MgZnO2 (Pmc21) with F on 3.12% of the O sites (1.3×10²¹ cm⁻³), ordered alloy, periodic array of neutral dopants, site beside 2 Mg and 2 Zn, at the undoped r2SCAN lattice, site symmetry m
functional: DFT-r2SCAN
remark: not checked against measurements; another form is close in energy, and other methods may prefer it
change from spin-orbit coupling in the Fermi level's depth in the band (undoped host with as many electrons in rigid bands): 0.000 eV

rutile GeO2 (P42/mnm) with F on 2.08% of the O sites (1.5×10²¹ cm⁻³), periodic array of neutral dopants, at the undoped r2SCAN lattice
functional: DFT-r2SCAN
remark: not checked against measurements
change from spin-orbit coupling in the Fermi level's depth in the band (undoped host with as many electrons in rigid bands): 0.000 eV

Al-substituted CdTe (F-43m, 3.12% Al occupancy on the Cd site, 4.5×10²⁰ cm⁻³), periodic dopants (q = 0), undoped r2SCAN+rVV10 cell
functional: DFT-r2SCAN
remark: not checked against measurements
change from spin-orbit coupling in the Fermi level's depth in the band (undoped host with as many electrons in rigid bands): 0.006 eV

N-substituted CdTe (F-43m, 6.25% N occupancy on the Te site, 9.0×10²⁰ cm⁻³), periodic dopants (q = 0), undoped r2SCAN+rVV10 cell
functional: DFT-r2SCAN
remark: not checked against measurements
change from spin-orbit coupling in the Fermi level's depth in the band (undoped host with as many holes in rigid bands): 0.146 eV

Cl-doped 2H-WSe2 (P63/mmc) with 1% of Se sites substituted (3.2×10²⁰ cm⁻³), layered crystal in bulk form, ordered neutral dopants, lattice vectors from the r2SCAN+rVV10-relaxed undoped crystal
functional: r²SCAN on r²SCAN+rVV10 geometries
remark: not checked against measurements
change from spin-orbit coupling in the Fermi level's depth in the band (undoped host with as many electrons in rigid bands): -0.003 eV

BP (F-43m) with 3.12% of the B atoms replaced by Sn (1.3×10²¹ cm⁻³), periodic charge-neutral doping, pristine r2SCAN lattice constants
functional: DFT-r2SCAN
remark: not checked against measurements
change from spin-orbit coupling in the Fermi level's depth in the band (undoped host with as many electrons in rigid bands): 0.000 eV

Te-substituted AlP (F-43m, 3.12% Te occupancy on the P site, 7.6×10²⁰ cm⁻³), periodic charge-neutral doping, pristine r2SCAN lattice constants
functional: DFT-r2SCAN
remark: not checked against measurements
change from spin-orbit coupling in the Fermi level's depth in the band (undoped host with as many electrons in rigid bands): 0.000 eV

Al-substituted ZnTe (F-43m, 3.12% Al occupancy on the Zn site, 5.6×10²⁰ cm⁻³), periodic dopants (q = 0), undoped r2SCAN+rVV10 cell
functional: DFT-r2SCAN
remark: not checked against measurements
change from spin-orbit coupling in the Fermi level's depth in the band (undoped host with as many electrons in rigid bands): -0.003 eV

Be-substituted GaP (F-43m, 3.12% Be occupancy on the Ga site, 7.7×10²⁰ cm⁻³), periodic charge-neutral doping, pristine r2SCAN lattice constants
functional: DFT-r2SCAN
remark: not checked against measurements
change from spin-orbit coupling in the Fermi level's depth in the band (undoped host with as many holes in rigid bands): 0.026 eV

Br-doped 2H-MoSe2 (P63/mmc) with 1% of Se sites substituted (3.2×10²⁰ cm⁻³), layered crystal in bulk form, ordered neutral dopants, lattice vectors from the r2SCAN+rVV10-relaxed undoped crystal
functional: r²SCAN on r²SCAN+rVV10 geometries
remark: not checked against measurements
change from spin-orbit coupling in the Fermi level's depth in the band (undoped host with as many electrons in rigid bands): 0.000 eV

ZnSe (F-43m) with Al on 6.25% of the Zn sites (1.4×10²¹ cm⁻³), periodic array of neutral dopants, at the undoped r2SCAN lattice
functional: DFT-r2SCAN
remark: not checked against measurements
change from spin-orbit coupling in the Fermi level's depth in the band (undoped host with as many electrons in rigid bands): 0.000 eV